Computed values

HSE predicts that LuPd3Au in Cm (remark: doubtful: it includes the strain energy of another functional's geometry) has a mixing energy relative to LuPd4 and LuAu4 in the I4/m structure of -14.16 meV/atom.